DFT results

Task: estimate the PBEsol result for KGdSSe in R3m, rhombohedral.
Answer: volume 27.1 Å³/atom

Q: What does r2SCAN+D3(BJ) give for LuInS3 in Cmc21, orthorhombic?
A: The ΔEf is -1.58 eV atom⁻¹.

Task: estimate the PBEsol result for Zr6VCrMn8 in I4/mmm, tetragonal (remark: doubtful).
Answer: volume 14.5 Å³/atom

Task: estimate the r2SCAN result for Sr3TiFe2O9 in P4/mmm, tetragonal (under uniaxial strain of +0.8% in the [110] direction).
Answer: spectral reflectance at 589 nm 34.54 %, refractive index at a wavelength of 589 nm 2.772, absorption index k at 589 nm 1.646, refractive index at a wavelength of 193 nm 1.391 and absorption index k at 193 nm 0.792

Task: estimate the OFR2 result for Pt3SeS3Te2 in P3m1, trigonal (P3m1 chemical order, 67% hetero-pairs) (remark: doubtful: it includes the strain energy of another functional's geometry).
Answer: total energy with respect to the P3m1 configuration with 33% unlike-atom pairs -7.100 meV atom⁻¹

Task: estimate the HSE06+D3(BJ) result for C5H3At2N in Fmm2, orthorhombic (remark: without LO-TO splitting).
Answer: highest optical phonon frequency at Γ 3232 cm⁻¹

Task: estimate the SCAN result for Si4AsN3O2 in P1, triclinic (P1 chemical order, 46% hetero-pairs) (remark: doubtful: it includes the strain energy of another functional's geometry).
Answer: total energy with respect to the P1 configuration with 54% unlike-atom pairs 0.001 meV atom⁻¹

Task: estimate the PBEsol result for Bi3RuMn2O9 in C2/m, monoclinic.
Answer: DOS within ~0.4 eV of EF 0.381 states/eV per atom, near-EF spin polarization -5.40 % and maximum local spin moment 3.483 Bohr magnetons

Task: estimate the SevenNet-0 (machine-learned potential) result for BaY2Se3 in P-3m1, trigonal (P3m1 chemical order, 17% hetero-pairs).
Answer: energy relative to the C2/m ordering -6.470 meV atom⁻¹

Q: What does vdW-DF-cx give for NaBa2PtO6 in P4/mmm?
A: The DOS within ~0.2 eV of EF is 1.228 states/eV per atom.

Q: What does MACE-MPA-0 (machine-learned potential) give for WC-type molybdenum monocarbide (under uniaxial strain of -1% in the [1-100] direction)?
A: The elastic strain energy is 1.341 meV atom⁻¹ and the uniaxial stress (tension positive) is -4.195 GPa.

Task: estimate the r2SCAN+rVV10 result for Ni2Ag2In5Bi in P3m1, trigonal (biaxially strained by -1.5% in the (0001) plane) (remark: doubtful).
Answer: elastic strain energy 3.504 meV atom⁻¹